Calculated properties

According to a mean-field microkinetic model on rev-vdW-DF2 (worse than guessing on published processes), thermal ALD of RuAl on Al-terminated RuAl(100) from Ru(tmm)(CO)3, then AlH3(N(CH3)3) (doses: 10 Pa for 2 s then 100 Pa for 10 s, with 5 s purges, tmm: trimethylenemethane) (remark: this model missed its lab check; growth from the precursor alone may be false; the model has no sink for the precursor's carbon, so any that stays limits growth; some by-products' volatility is assumed; the cycles deposit an excess of the co-reactant's metal, with solid Al2O3 favoured; the co-reactant alone keeps depositing its own metal) has a net Ru growth per cycle (300 °C) of 0.00 atoms/nm².

At the level of a mean-field microkinetic model on rev-vdW-DF2 (worse than guessing on published processes), Ru deposition on an Ru(0001) substrate by thermal ALD with sequential exposures to RuH2(PF3)4 and then N2H4 (doses: 10 Pa for 2 s then 100 Pa for 10 s, with 5 s purges) (remark: this model missed its lab check; unlimited, CVD-like growth from an endless supply of gas) shows a net Ru growth per cycle (100 °C) of 0.27 atoms/nm², a net Ru growth per cycle (300 °C) of 0.42 atoms/nm² and a net Ru growth per cycle (400 °C) of 0.60 atoms/nm².